Computed values

Within DFT (r2SCAN), orthorhombic WPt [#51] is found to have a product of resistivity and electron mean free path along the least favourable axis of 23.4 ×10⁻¹⁶ Ω m².
cubic Mg6AlO8 [#225] was studied in DFT (r2SCAN), where its volume-normalized absorption cross section of a small nanosphere in water (400–700 nm) equals 3.1 μm²/μm³ and its volume-normalized absorption cross section of a small nanosphere in water (700–1350 nm) equals 26 μm²/μm³.